{"formula": "atomic F adsorbed on bare monoclinic ZrO2(-111)", "case": "coverage 0.75 per nm²", "xc": "r2SCAN+rVV10", "shortest F-Zr bond length between adsorbate and surface [Å]": 2.06}